Pt2Ni6Ge3Si5 (#6), neutral vacancy on the Ni sublattice (site 5 of 6), 32-atom supercell, referenced to the pure elements
functional: PET-OMat-S (machine-learned potential)
formation energy: 1.61 eV